Within ωB97M-V//ωB97X-D3(BJ), the gas-phase dissociation WCl5(OtBu)⁻ → WCl4(OtBu)⁻ + Cl (remark: not checked against measurements; far from the other functionals) is found to have a dissociation energy at 0 K of 3.20 eV.
Cr(CO)4(NH3)⁺ → CO⁺ + Cr(CO)3(NH3) (gas phase) was studied in ωB97M-V//ωB97X-D3(BJ) (remark: not checked against measurements; far from the other functionals; the double hybrid and the other functionals disagree; a ground state's spin is unsure), where its dissociation energy at 0 K equals 9.18 eV.
Within ωB97M-V//ωB97X-D3(BJ), the gas-phase dissociation GeH3(hmds)⁺ → GeH3 + hmds⁺ (rearranged) (hmds: bis(trimethylsilyl)amido) (remark: not checked against measurements) is found to have a dissociation energy at 0 K of 1.28 eV.
the gas-phase dissociation Cr(CO)5(SMe2)⁺ → Cr(CO)4(SMe2)⁺ + CO was studied in ωB97M-V//ωB97X-D3(BJ) (remark: not checked against measurements; far from the other functionals; the double hybrid and the other functionals disagree; a ground state's spin is unsure), where its dissociation energy at 0 K equals 1.22 eV.
Within ωB97M-V//ωB97X-D3(BJ), the gas-phase dissociation PtMe3(NH2)⁻ → PtMe3⁻ + NH2 (remark: not checked against measurements) is found to have a dissociation energy at 0 K of 2.09 eV.
the gas-phase dissociation NbF5(PMe3)⁻ → NbF4(PMe3) + F⁻ was studied in ωB97M-V//ωB97X-D3(BJ) (remark: not checked against measurements), where its dissociation energy at 0 K equals 3.46 eV.
Within ωB97M-V//ωB97X-D3(BJ), the gas-phase dissociation VO(OEt)3⁻ → VO(OEt)2⁻ + OEt (remark: not checked against measurements; a structure keeps a stray imaginary mode) is found to have a dissociation energy at 0 K of 3.73 eV.